Simulation summary

| Formula | Symmetry | System | Method | Result |
|---|---|---|---|---|
| tungsten disulfide | No. 194 | ε_biax = +2.4% in the (0001) plane, all other strains zero | GFN1-xTB (tight binding) | E_strain 14.28 meV atom⁻¹; mean biaxial stress (tension positive) 5.324 GPa |
| ordered GaTe0.25Se0.25S0.5 | No. 42 | uniaxial [001] strain of -1.5%, laterally clamped | PBEsol | E_strain 0.710 meV atom⁻¹; uniaxial stress (+ tensile, − compressive) -0.534 GPa |
| spinel cadmium indate | - | +2.4% isotropic strain within the (001) plane | SevenNet-l3i5 (machine-learned potential) | E_strain 7.054 meV atom⁻¹; mean biaxial stress (tension positive) 3.202 GPa |
| ordered Si0.5Sn0.5 | No. 44 | +1.2% isotropic strain within the (001) plane | MACE-MPA-0+D3(BJ) (machine-learned potential) | E_strain 1.583 meV atom⁻¹; mean biaxial stress (tension positive) 0.793 GPa |